Simulation summary

## gaseous zirconium tetraiodide (ZrI4), I atom (bonded to Zr; one of 4 alike), isolated, in vacuum
r²SCAN+rVV10 results
r(I-Zr): 2.69 angstrom